Computed values

compound & symmetry & system & method & result \\
\hline
Na$_2$O$_{13}$Ti$_6$ & C2/m & - & r2SCAN for the defects, against the other code's G0W0 band edges & p-type pinning level above the G0W0 valence band edge 2.29 eV; n-type doping limit below the G0W0 CBM 0.36 eV \\
Ca$_3$Cu$_2$Mg$_2$P$_4$ & P-3m1 & $\mathrm{Cu_{i}}$ center & r2SCAN, against HSE06's band edges & donor ionization energy 0.28 eV; acceptor ionisation energy (E$_A$ − E$_V$) 0.91 eV; ionisation energy of the defect's deepest level with respect to the closer band edge 0.28 eV \\
AlVO3 & R-3 & - & r2SCAN+rVV10 & formation energy per atom -3.02 eV per atom \\
AuLu$_2$Zn & Fm-3m & neutral $\mathrm{V_{Zn}}$ center, Zn-rich conditions & r2SCAN & formation enthalpy 1.12 eV \\